First-principles data

At the rev-vdW-DF2 level, TaF5 on unpassivated, bare Co(0001) (molecularly adsorbed at 1.19 per nm²) shows a d_min(Ta_ads-Co_surf) of 2.71 angstrom.